Calculations on cyclo[C(CH2)CHCHCHCH] adsorbed on Ru(0001) with rev-vdW-DF2 yield a zero-point energy change on adsorption of -0.01 eV, a net Bader charge on the adsorbate of -0.46 e, a work function change on adsorption (one adsorbate per 1.02 nm²) of -0.84 eV and a highest harmonic wavenumber of the adsorbate of 3099 cm-1.
Calculations on HCHO adsorbed on Mo/N-terminated β-Mo2N(001) with rev-vdW-DF2 yield a zero-point energy change on adsorption of 0.04 eV, a net Bader charge on the adsorbate of -0.93 e, a work function change on adsorption (one adsorbate per 1.08 nm²) of -0.03 eV and a highest harmonic wavenumber of the adsorbate of 2820 cm-1.